Computed values

glassy Si₀.₆₆Ti₀.₂₅Sr₀.₀₉O₁.₉₁; r²SCAN+rVV10 (remark: a learned potential made the glass); mass density: 2.772 g/cm3; Young's modulus E: 67.6 GPa; average coordination number of the cations: 4.43; average bond distance: 1.819 Å; E_form: -3.08 eV/atom
amorphous Ge36Se32Te32; r²SCAN+rVV10 (remark: a learned potential made the glass); mass density: 4.832 g/cm3; Young's modulus E: 19.0 GPa; average number of nearest neighbors per atom: 2.73; average bond distance: 2.525 Å; E_form: -0.0659 eV/atom
melt-quenched amorphous Fe₀.₆₇Co₀.₁₄P₀.₁₉; r²SCAN (remark: a learned potential made the glass); mass density: 7.305 g/cm3; average number of nearest neighbors per atom: 12.2; average bond distance: 2.554 Å; E_form: -0.102 eV/atom
glassy Si₀.₅₆La₀.₃₆Al₀.₀₈O₁.₇₈; r²SCAN+rVV10 (remark: a learned potential made the glass); mass density: 4.087 g/cm3; Young's modulus E: 80.2 GPa; average coordination number of the cations: 5.24; average bond distance: 2.091 Å; E_form: -3.31 eV/atom